Computed values

Formula & Space group & System & Method & Remark & Result \\
\hline
C$_{5}$FeS$_{5}$ & C2/c & - & DFT (LDA) & - & hole effective mass (harmonic mean over directions) 1.525 m₀ \\
TaMnPd$_{6}$ & P4/mmm & - & hybrid DFT (HSE06) & doubtful: it includes the strain energy of another functional's geometry & formation energy -0.64 eV per atom \\
Sr$_{2}$Ga$_{2}$Bi & Cmmm & - & r2SCAN+SOC & - & volume per atom 29.5 Å³/atom \\
Cu$_{2}$SnS$_{2}$Te & Imm2 & - & PET-OMAD-S (machine-learned potential) & - & formation energy -0.26 eV per atom \\
TaSn$_{2}$S$_{3}$Se$_{3}$ & P3m1 & - & HSE06+D3(BJ) & - & computed E$_{gap}$ 0.00 eV \\
Hf$_{2}$Nb$_{2}$WC$_{5}$ & R3m & R3m ordering, 30% unlike pairs & DFT (r2SCAN) & - & density of states within about 0.4 eV of the Fermi energy 0.276 states/eV per atom; total energy minus that of the R3m configuration in which 20% of pairs are unlike -11.09 meV/atom \\
NiCo$_{6}$Ge & P$\bar{6}$m2 & - & DFT-PBEsol & - & volume per atom 10.7 Å³/atom \\
RuIr$_{6}$Ag$_{3}$ & P3m1 & - & MACE-MPA-0 (machine-learned potential) & - & modulus of rigidity (Hill average) 79.27 GPa; VRH Young's modulus 212.6 GPa; elastic stiffness coefficient c$_{11}$ 440.6 GPa; elastic stiffness coefficient c$_{12}$ 189.1 GPa; elastic stiffness coefficient c$_{13}$ 122.0 GPa; elastic stiffness coefficient c$_{33}$ 309.6 GPa \\
Al$_{5}$BNP$_{3}$As$_{2}$ & Pm & +2% isotropic strain within the (100) plane & hybrid DFT (HSE06) & - & computed E$_{gap}$ 0.76 eV \\
V$_{3}$S$_{4}$Se$_{2}$ & P3m1 & - & optB86b-vdW & - & magnetic moment per atom 0.29 μB/atom \\
strontium nitride & R$\bar{3}$c & - & hybrid DFT (HSE06) & - & computed E$_{gap}$ 1.04 eV \\
FeIr9Cu2 & P4/mmm & - & SOGGA & - & density of states within about 0.4 eV of the Fermi energy 1.318 states/eV per atom; near-E$_{F}$ spin polarization 8.72 %; largest on-site spin moment 2.304 μ_B \\